{"compound": "K3Na8Fe(NO3)2(SO4)6·6H2O", "space_group": "R-3, No. 148", "experimental value": "refractive index = 1.502 (ungemachite, at 589 nm, in the basal plane), refractive index = 1.449 (ungemachite, at 589 nm, along c)", "method": "r2SCAN+U+rVV10 shifted to the HSE06 gap", "real part of the refractive index at 589 nm with the electric field perpendicular to c": 1.56, "refractive index at 589 nm for light polarized along c": 1.51}
{"compound": "C14H24Cl12MnN8Nb6", "space_group": "Fm-3m, No. 225", "method": "r2SCAN+rVV10", "electron DOS effective mass [m0]": 16, "effective density of states in the conduction band at room temperature [cm^-3]": 1.6e+21, "energy offset of the next same-spin conduction band [eV]": 0.00, "energy of the opposite-spin conduction band minimum above the CBM [eV]": 0.01, "m_h [m0]": 10, "density of states effective mass of holes [m0]": 5.1}
{"compound": "Sn2SrBa", "space_group": "Pmc21, No. 26", "method": "r2SCAN", "calculated E_g (with SOC) [eV]": 0.00}
{"compound": "AlScAg2Se4", "space_group": "Pmn21, No. 31", "method": "r2SCAN+rVV10 shifted to the HSE06 gap", "refractive index extrapolated to infinite wavelength": 2.46, "ion-clamped dielectric constant": 6.07, "real refractive index (589 nm)": 2.65, "long-wavelength Δn": 0.086, "birefringence value (Δn) at λ = 589 nm": 0.118, "photon energy at which the direct absorption coefficient reaches 1 μm⁻¹ [eV]": 2.93}